DFT results

CsK2InCl6 (R3), Se_Cl center (site 1 of 2), on 1 of 18 sublattice sites; TASK; net spin magnetisation per cell 1 μB; largest atomic spin magnetic moment 0.579 μB
Eu2H3Cl (P-3m1), v_H (q = 0) center (12-fold site), supercell size: 24 atoms; PBEsol; net spin magnetisation per cell 56.9 μB; largest atomic spin magnetic moment 6.668 μB
SnGeSi2Se8 (C2), v_Sn (q = 0) center, supercell size: 48 atoms; PBEsol; net spin magnetisation per cell 2 μB; largest atomic spin magnetic moment 0.302 μB
LiBaOH (P4/nmm), v_Ba (q = 0) center, supercell size: 32 atoms; r2SCAN (remark: doubtful: the moment doesn't fit the electron count, so bands are partly filled on this k-mesh); net spin magnetisation per cell 1.778 μB; largest atomic spin magnetic moment 0.225 μB
Sr3Fe3Si2NbO14 (P321), Sb substituting for Si, 1 in 6; PBEsol (remark: not the ground state); net spin magnetisation per cell 44 μB; largest atomic spin magnetic moment 3.689 μB
MgZn2S2Se (Cm), As_S center (next to 1 Mg and 3 Zn), on 1 of 12 sublattice sites; r2SCAN; net spin magnetisation per cell 1 μB; largest atomic spin magnetic moment 0.328 μB
NaICl2 (P63/mmc), Se substituting for I, 1 in 8; r2SCAN; net spin magnetisation per cell 1 μB; largest atomic spin magnetic moment 0.535 μB
YCrO4F (C2/m), N substituting for O (site 1 of 3), 1 in 16; GAM; net spin magnetisation per cell 1 μB; largest atomic spin magnetic moment 0.603 μB
zinc-blende InAs, Nb_In center, x_Nb = 25%; r2SCAN+SOC; net spin magnetisation per cell 1.932 μB; largest atomic spin magnetic moment 1.308 μB; magnitude of the largest atomic orbital magnetic moment 0.042 μB
WO3 (P6_3cm), N_O center (next to 1 W), on 1 of 18 sublattice sites; r2SCAN; net spin magnetisation per cell 1 μB; largest atomic spin magnetic moment 0.543 μB
GaAl4B3N8 (Cm), neutral N vacancy (site 5 of 8), 48-atom cell; r2SCAN+D3(BJ)-ATM; net spin magnetisation per cell 1 μB; largest atomic spin magnetic moment 0.059 μB
Mo2VSe5Te, Al substituting for Mo (next to 4 Se and 2 Te) in a sheet, 1 in 6; r2SCAN (remark: doubtful: the moment doesn't fit the electron count, so bands are partly filled on this k-mesh); net spin magnetisation per cell 1.231 μB; largest atomic spin magnetic moment 0.933 μB
Mn2HfSnO6 (R3), In_Mn center (6-fold site), on 1 of 8 sublattice sites; r2SCAN (remark: doubtful: the moment doesn't fit the electron count, so bands are partly filled on this k-mesh); net spin magnetisation per cell 4.519 μB; largest atomic spin magnetic moment 4.302 μB
Sr2GdNbO6 (P2_1/c), Y_Sr center, x_Y = 12.5%; PBEsol (remark: doubtful); net spin magnetisation per cell 28.7 μB; largest atomic spin magnetic moment 6.841 μB
ordered Cs2S0.5Se0.5 (R-3m), P_S center, on 1 of 4 sublattice sites; PBEsol+D3(BJ); net spin magnetisation per cell 1 μB; largest atomic spin magnetic moment 0.705 μB
Y5Sc3As8 (R-3m), v_As (q = 0) center (next to 3 Sc and 3 Y), supercell size: 32 atoms; MS1 (remark: doubtful); net spin magnetisation per cell 0.000 μB; largest atomic spin magnetic moment 0.000 μB
Mg2SnSiN4 (P2_1), v_N (q = 0) center (site 1 of 4), supercell size: 32 atoms; r2SCAN; net spin magnetisation per cell 1 μB; largest atomic spin magnetic moment 0.098 μB
Rb2Zn2OS2 (C2/m), v_Zn (q = 0) center, supercell size: 28 atoms; PBEsol (remark: doubtful: the moment doesn't fit the electron count, so bands are partly filled on this k-mesh); net spin magnetisation per cell 1.31 μB; largest atomic spin magnetic moment 0.364 μB
2H-AgNiO2 (P63/mmc), Mg substituting for Ag, 1 in 8; HSE12; net spin magnetisation per cell 9 μB; largest atomic spin magnetic moment 1.635 μB
ordered Ge0.2Si0.8O2 (Cm), N_O center (site 3 of 7), on 1 of 20 sublattice sites; r2SCAN; net spin magnetisation per cell 1 μB; largest atomic spin magnetic moment 0.615 μB
chalcopyrite CuInTe2, Co_Cu center, on 1 of 8 sublattice sites; r2SCAN (remark: doubtful: the moment doesn't fit the electron count, so bands are partly filled on this k-mesh); net spin magnetisation per cell 2.25 μB; largest atomic spin magnetic moment 2.040 μB
CaB2N4H16 (C2/m), Cd substituting for B, 1 in 6; BEEF-vdW; net spin magnetisation per cell 1 μB; largest atomic spin magnetic moment 0.189 μB
SrTa4O11 (P6322), C substituting for O (site 3 of 3), 1 in 22; r2SCAN+D3(BJ)-ATM; net spin magnetisation per cell 2 μB; largest atomic spin magnetic moment 1.123 μB
V2Si2O7 (Fd-3m), Cl_O center (next to 2 Si), on 1 of 28 sublattice sites; PBEsol; net spin magnetisation per cell 17 μB; largest atomic spin magnetic moment 1.831 μB
CaPdO3 (P6_322), Ca_i (q = 0) center, supercell size: 30 atoms; LDA; net spin magnetisation per cell 1.996 μB; largest atomic spin magnetic moment 0.337 μB
InGa4BAs6 (P-4m2), neutral As vacancy (next to 2 B and 2 Ga), 24-atom cell; r2SCAN+rVV10; net spin magnetisation per cell 0.994 μB; largest atomic spin magnetic moment 0.231 μB
O1-NiO2, Be_Ni center, on 1 of 9 sublattice sites; SCAN+rVV10; net spin magnetisation per cell 2 μB; largest atomic spin magnetic moment 0.293 μB
Ba2ZrMoO6 (I4/mmm), v_Ba (q = 0) center, supercell size: 30 atoms; HISS; net spin magnetisation per cell 4 μB; largest atomic spin magnetic moment 1.260 μB
MnS2 (Pm), v_S (q = 0) center (site 2 of 4), supercell size: 24 atoms; rVV10 (remark: doubtful: a label or description may not fit the structure that was computed); net spin magnetisation per cell 1.886 μB; largest atomic spin magnetic moment 2.762 μB
K3WO3F3 (R3), Ba_K center (site 2 of 3), on 1 of 12 sublattice sites; PBEsol; net spin magnetisation per cell 1 μB; largest atomic spin magnetic moment 0.121 μB
Ruddlesden-Popper Ba2ZrO4 (I4/mmm), Lu_Ba center, on 1 of 10 sublattice sites; r2SCAN (remark: doubtful); net spin magnetisation per cell 0.111 μB; largest atomic spin magnetic moment 0.010 μB
Na2SrSnCl6 (R3), v_Cl (q = 0) center (site 1 of 2), supercell size: 30 atoms; r2SCAN; net spin magnetisation per cell 1 μB; largest atomic spin magnetic moment 0.303 μB